First-principles data

1. amorphous SiO2 with 4.1 OH/nm², reaction O-H* + Ru(dmpd)2 → O-Ru(dmpd)* + Hdmpd (Ru(dmpd)2 = bis(2,4-dimethylpentadienyl)ruthenium), A = 1.45 nm², P = 10 Pa: transition-state theory on rev-vdW-DF2//r2SCAN+rVV10 (remark: not checked against measurements; one patch of a glass that a learned potential made; the slab has a lower form) Arrhenius activation energy of the gaseous product's desorption step, 250 °C 1.39 eV, log10 k_des (k_des in s⁻¹) for the gaseous product at 250 °C 6.3
2. amorphous InGaZnO4 (a-InGaZnO4), Ga atom (bonded to 4 O; 3.97 Å from the defect) at an O vacancy (charge 0; the missing O was bonded to 2 In and 1 Ga; nearest metals In at 1.9 Å, In at 1.9 Å, Ga at 3.0 Å, In at 3.1 Å and Ga at 3.5 Å): r2SCAN (remark: such values missed their lab check; a learned potential made the glass; the sign means little, as η is near 1) ⁷¹Ga quadrupole coupling constant (C_Q) -14.7 MHz, asymmetry parameter of the nuclear quadrupole interaction 0.99